First-principles data

## Au_2 on clean Si(100)-p(2×2) with buckled dimers, most stable structure located, not reacted with the substrate
rev-vdW-DF2 results
remark: the same calculation in r2SCAN+rVV10 missed its lab check; may include a change of the surface itself; a much lower form may have been missed
binding energy per atom relative to isolated adatoms (positive = bound): 0.05 eV
E_(N−1) + E1 − EN (adsorbed clusters and isolated adatom): 0.10 eV
E/atom above the bulk metal: -0.02 eV
energy released per atom on forming the adsorbed cluster from free gas-phase atoms (positive if exothermic): 3.39 eV